(0001) face of beta-Si$_3$N$_4$ bearing 6.0 NH$_2$ and 6.0 NH species per square nanometre, N atom (in C12H30HfN3; bonded to 2 C and Hf; accepting an H bond from N; one of 3 alike) of the adsorbed product of the step N-H* + Hf(NEt2)4 → N-Hf(NEt2)3* + HNEt2, surface coverage 0.67 nm⁻² by HSE06 ΔSCF on r²SCAN+rVV10 geometries (remark: not checked against measurements; the product may have lower forms) → core-level N 1s binding-energy shift (relative to N bonded to 2 C and Hf in gaseous Hf(NEt2)4) -1.27 eV
the reaction Pt(CH3)(CO)2* → Pt(CO)2* + CH3* on Si-terminated PtSi(011) (axes b < a < c) by r²SCAN+rVV10//rev-vdW-DF2 (remark: the same calculation in rev-vdW-DF2 missed its lab check) → barrier height from the adsorbed reactant to the transition state 0.06 eV
diamond-cubic germanium, As$_\text{Ge}$, charge state +1 by DFT-r2SCAN → off-center displacement of As 0.00 Å
α-Al2O3 (R-3c), C on O's site next to interstitial H, charge +1, C1 symmetry, local vibrational mode: the highest of 3, mainly a stretch of C-H by RPBE at r²SCAN's lattice → wave number within the harmonic approximation 3110 cm⁻¹